r2SCAN+D3(BJ) gives As₃Mg₂Na₄SbZn₂ [Fmm2] (remark: doubtful: it includes the strain energy of another functional's geometry) a mixing enthalpy with respect to P4̄m2 Na₂MgZnAs₂ and P4̄m2 Na₂MgZnSb₂ of 10.77 meV atom⁻¹.

r2SCAN+D3(BJ) predicts that AsMgNa₂SbZn [Pmm2] (remark: doubtful: it includes the strain energy of another functional's geometry) has a mixing enthalpy with respect to P4̄m2 Na₂MgZnAs₂ and P4̄m2 Na₂MgZnSb₂ of 14.50 meV atom⁻¹.